First-principles data

WS2 (space group P63/mmc) (2H polytype, in shear on (0001) along [2-1-10], other stresses relaxed) was studied in r²SCAN+rVV10, where its separation of the tungsten–sulfur neighbours most extended by the load when sheared to 7.9% strain equals 2.408 Å, its separation of the tungsten–sulfur neighbours most extended by the load when sheared to 8.8% strain equals 2.408 Å and its separation of the tungsten–sulfur neighbours most extended by the load when sheared to 10.5% strain equals 2.407 Å.